Simulation summary

According to r2SCAN+rVV10, orthorhombic In₂SnSe₄ in Pnma has a magnetic moment of 0.0 μB per atom.
According to time-dependent r2SCAN, orthorhombic chromous orthosilicate (Cr₂SiO₄) in Fddd has a position of the main maximum of −Im(1/ε) in TD-DFT of 25.5 eV.